1. adlayer of cymene on Ru(10-15), 1.69 nm² cell, cymene: p-cymene: rev-vdW-DF2 work function Φ at 0.6 nm⁻² 4.07 eV, mean Bader charge per adsorbate at 0.6 per nm² -0.21 e, work function Φ at 1.2 nm⁻² 3.73 eV, mean Bader charge per adsorbate at 1.2 per nm² -0.33 e, work function Φ at 1.8 nm⁻² 3.48 eV, mean Bader charge per adsorbate at 1.8 per nm² -0.55 e